Calculations on a Ga atom (bonded to 4 O; 3.25 Å from the defect) (the 3rd highest in coupling of 3 such) at interstitial H (charge -1; as a hydroxyl; nearest metals Ga at 2.4 Å, Zn at 2.4 Å, In at 2.7 Å, Ga at 3.0 Å and Ga at 3.0 Å) in amorphous In-Ga-Zn oxide (In:Ga:Zn = 1:3:2) with HSE06 on r²SCAN geometries (remark: such values missed their lab check; a learned potential made the glass; metals trap two of the electrons, and in HSE06 such forms are almost never as stable as charge +1; the sign means little, as η is near 1) yield a C_Q(⁷¹Ga) of -19.5 MHz.
Calculations on a Ga atom (bonded to 4 O; to 5 O without the defect; 2.31 Å from the defect) at an O vacancy with one H 2.2 Å away (charge -1; as H on metal; the missing O was bonded to 1 Ga and 3 Zn; the metals nearest to the vacant site are Zn at 1.5 Å, Zn at 1.9 Å, Zn at 2.1 Å, Ga at 2.3 Å and Ga at 3.4 Å) in amorphous Ga-Zn-O with Ga:Zn = 1:1 with DFT (r2SCAN) (remark: such values missed their lab check; a learned potential made the glass; the structure isn't a minimum in HSE06; metals trap two of the electrons) yield a C_Q(⁷¹Ga) of 29.8 MHz and an asymmetry parameter of the nuclear quadrupole interaction of 0.12.
With LAK on r²SCAN geometries, we obtain for a Ga atom (bonded to 4 O; 3.52 Å from the defect) at an O vacancy holding two H (charge +2; as one H on metal and a hydroxyl; the missing O was bonded to 3 Ga; nearest metals Ga at 1.9 Å, Ga at 1.9 Å, Ga at 3.1 Å, Ga at 3.8 Å and Ga at 3.9 Å) in amorphous In-Ga oxide (In:Ga = 1:5) (remark: such values missed their lab check; a learned potential made the glass; the sign means little, as η is near 1) a C_Q(⁷¹Ga) of -18.8 MHz.
Calculations on a Ga atom (bonded to 6 O at 1.91 to 2.19 Å) in a-InGaZnO (In:Ga:Zn = 1:4:1) (defect-free, quenched sample 6) with DFT (r2SCAN) (remark: such values missed their lab check; a learned potential made the glass) yield a C_Q(⁷¹Ga) of 17.9 MHz and an asymmetry parameter of the nuclear quadrupole interaction of 0.63.
Calculations on a Ga atom (bonded to 5 O; 3.17 Å from the defect) at an O vacancy (charge +2; the missing O was bonded to 1 In and 2 Ga; nearest metals Ga at 1.7 Å, Ga at 1.8 Å, In at 2.1 Å, Ga at 2.9 Å and Ga at 3.2 Å) in amorphous In-Ga-O with In:Ga = 1:1 with LAK on r²SCAN geometries (remark: such values missed their lab check; a learned potential made the glass; includes a lasting rearrangement of the glass; the sign means little, as η is near 1) yield a C_Q(⁷¹Ga) of -12.3 MHz.
Calculations on a Ga atom (bonded to 4 O; to 5 O without the defect; 1.99 Å from the defect) at an O vacancy (charge +2; the missing O was bonded to 2 In and 1 Ga; nearest metals Ga at 2.0 Å, In at 2.4 Å, In at 2.4 Å, Zn at 3.1 Å and Ga at 3.3 Å) in a-InGaZnO (In:Ga:Zn = 2:1:2) with HSE06 on r²SCAN geometries (remark: such values missed their lab check; a learned potential made the glass) yield a C_Q(⁷¹Ga) of 6.9 MHz.
With DFT (r2SCAN), we obtain for a Ga atom (bonded to 4 O at 1.78 to 1.89 Å) in non-crystalline Ga2O3 (defect-free, quenched sample 5) (remark: such values missed their lab check; a learned potential made the glass) a C_Q(⁷¹Ga) of -22.3 MHz and an asymmetry parameter of the nuclear quadrupole interaction of 0.05.
With HSE06 on r²SCAN geometries, we obtain for a Ga atom (bonded to 4 O at 1.82 to 1.96 Å) in a-InGaZnO (In:Ga:Zn = 1:3:6) (defect-free, quenched sample 6) (remark: such values missed their lab check; a learned potential made the glass) a C_Q(⁷¹Ga) of 19.9 MHz.
With LAK on r²SCAN geometries, we obtain for a Ga atom (bonded to 4 O; 3.97 Å from the defect) at interstitial H (charge -1; as H on metal; nearest metals Zn at 1.7 Å, Ga at 1.7 Å, Ga at 3.2 Å, Ga at 3.3 Å and Ga at 3.4 Å) in amorphous Ga-Zn-O with Ga:Zn = 2:1 (remark: such values missed their lab check; a learned potential made the glass; usually not the lowest form at this charge; includes a lasting rearrangement of the glass) a C_Q(⁷¹Ga) of 23.9 MHz.
Calculations on a Ga atom (bonded to 5 O at 1.88 to 2.00 Å) in amorphous In-Ga-Zn oxide (In:Ga:Zn = 1:2:1) (defect-free, quenched sample 7) with HSE06 on r²SCAN geometries (remark: such values missed their lab check; a learned potential made the glass) yield a C_Q(⁷¹Ga) of -9.5 MHz.
Calculations on a Ga atom (bonded to 4 O; 3.77 Å from the defect) at interstitial H (charge +1; as a hydroxyl; nearest metals Ga at 2.4 Å, Ga at 2.5 Å, Ga at 2.7 Å, Ga at 3.1 Å and Ga at 3.4 Å) in amorphous Ga-Zn-O with Ga:Zn = 5:1 with LAK on r²SCAN geometries (remark: such values missed their lab check; a learned potential made the glass; includes a lasting rearrangement of the glass) yield a C_Q(⁷¹Ga) of 13.3 MHz.
With LAK on r²SCAN geometries, we obtain for a Ga atom (bonded to 4 O; 3.34 Å from the defect) at an O vacancy holding one H (charge +1; as H on metal; the missing O was bonded to 1 Ga and 3 Zn; nearest metals Zn at 1.8 Å, Zn at 1.9 Å, Zn at 2.8 Å, Ga at 3.0 Å and Zn at 3.2 Å) in amorphous Ga-Zn-O with Ga:Zn = 1:2 (remark: such values missed their lab check; a learned potential made the glass; includes a lasting rearrangement of the glass) a C_Q(⁷¹Ga) of 13.7 MHz.
Calculations on a Ga atom (bonded to 4 O; 3.89 Å from the defect) at interstitial H (charge -1; as H on metal; nearest metals In at 1.8 Å, In at 2.0 Å, Ga at 2.4 Å, Ga at 3.3 Å and Ga at 3.6 Å) in amorphous In-Ga-O with In:Ga = 2:1 with HSE06 on r²SCAN geometries (remark: such values missed their lab check; a learned potential made the glass; usually not the lowest form at this charge) yield a C_Q(⁷¹Ga) of 13.6 MHz.
Calculations on a Ga atom (bonded to 4 O; 3.81 Å from the defect) at an O vacancy holding two H (charge +2; as one H on metal and a hydroxyl; the missing O was bonded to 1 Ga and 2 Zn; nearest metals Ga at 1.9 Å, Zn at 2.0 Å, Zn at 2.5 Å, Ga at 3.3 Å and Zn at 3.4 Å) in a-InGaZnO (In:Ga:Zn = 1:1:2) with HSE06 on r²SCAN geometries (remark: such values missed their lab check; a learned potential made the glass) yield a C_Q(⁷¹Ga) of 10.6 MHz.
With DFT (r2SCAN), we obtain for a Ga atom (bonded to 4 O; to 5 O without the defect; 2.41 Å from the defect) at an O vacancy (charge 0; the missing O was bonded to 1 In and 2 Ga; nearest metals Ga at 1.5 Å, In at 1.9 Å, Ga at 2.4 Å, Ga at 3.3 Å and Ga at 3.7 Å) in a-InGaZnO (In:Ga:Zn = 2:3:1) (remark: such values missed their lab check; a learned potential made the glass) a C_Q(⁷¹Ga) of -18.8 MHz and an asymmetry parameter of the nuclear quadrupole interaction of 0.69.
Calculations on a Ga atom (bonded to 4 O; 3.57 Å from the defect) at an O vacancy with one H 3.6 Å away (charge -1; as H on metal; the missing O was bonded to 2 In and 1 Zn; the metals nearest to the vacant site are Zn at 1.4 Å, Ga at 1.5 Å, In at 2.4 Å, Zn at 2.9 Å and Zn at 3.5 Å) in amorphous phase of InGaZnO4 (3 K/ps quench) with LAK on r²SCAN geometries (remark: such values missed their lab check; a learned potential made the glass; metals trap two of the electrons, and in HSE06 such forms are almost never as stable as charge +1) yield a C_Q(⁷¹Ga) of -28.6 MHz.